First-principles data

a-SiO2 slab with 4.1 surface OH per nm², reaction O-H* + Hf(MeCp)2Me(OMe) → O-Hf(MeCp)2Me* + MeOH (Hf(MeCp)2Me(OMe) = methoxo(methyl)bis(methylcyclopentadienyl)hafnium) at a full inhibitor layer of (dimethylamino)trimethylsilane (bound by SiMe3(NMe2) + H* → SiC3H9* + C2H7N; 2.8 per nm²), 1.45 nm² cell, gas at 10 Pa
functional: transition-state theory on r²SCAN+rVV10
remark: not checked against measurements; a higher saddle may lie on the way; one patch of a glass that a learned potential made; the slab has a lower form; with estimated vibrations
Arrhenius activation energy of the reaction from the adsorbed state at 250 °C: 3.11 eV
log10 of the prefactor of the reaction from the adsorbed state in s⁻¹ at 250 °C: 10.1
log10 of the rate constant from the adsorbed state in s⁻¹ at 250 °C: -19.9
log10 γ (γ = reaction probability per collision) at 250 °C: -32.9

β-Si3N4(0001) slab carrying 6.0 OH and 6.0 NH surface groups per nm², reaction O-H* + Mo(C6H6)2 → O-Mo(C6H6)(C6H6·H)*, 1.50 nm² cell, gas at 10 Pa
functional: transition-state theory on HSE06-D3(BJ)//r²SCAN+rVV10
remark: r2SCAN+rVV10 missed its lab check on sticking probabilities; a lower path may exist; the slab has a lower form
Arrhenius activation energy of the reaction from the adsorbed state at 250 °C: 1.64 eV
log10 of the rate constant from the adsorbed state in s⁻¹ at 250 °C: -3.2
base-10 logarithm of the reverse rate coefficient in s⁻¹ at 250 °C: 3.8